bare CoSi2(111), ending in a Si-Co-Si trilayer, surface Co atom (bonded to 7 Si, and to Sn of the adsorbate; 0.4 Å below the adsorbate-free surface's top heavy atom) beside reacted Sn(NMe2)4 (split into C6H18N3Sn (on Co and Si) and C2H6N (on Si)), coverage 0.91 per nm² by r2SCAN ΔSCF on r2SCAN+rVV10 geometries (remark: its lab check passed, but had no case like this; other products may be lower) => ΔBE(Co 2p3/2) vs. the substrate peak -0.21 eV, Co 2p3/2 CLS in the initial-state approximation, relative to the substrate peak -0.06 eV, ΔBE_final(Co 2p3/2) vs. substrate peak -0.15 eV
bare Co(0001), surface Co atom (bonded to 9 Co, and to O of the adsorbate; 0.2 Å above the adsorbate-free surface's top heavy atom) beside intact adsorbed EtOH, coverage 1.19 per nm² by PBEsol ΔSCF on r2SCAN+rVV10 geometries (remark: about the mean of a spin-split line) => ΔBE(Co 2p3/2) vs. the substrate peak -0.14 eV